Simulation summary

Within hybrid DFT (HSE06), Ag on a lattice site (Ag_Si) in Si (charge 0, spin 1/2, about Cs symmetry) (remark: not the lowest state that a search found; not HSE06's ground state; may be spin-contaminated; sensitive to the k-mesh) is found to have a net spin magnetization summed over all Ag sites of 0.15 electrons and a net spin magnetization summed over all Si sites of 0.84 electrons.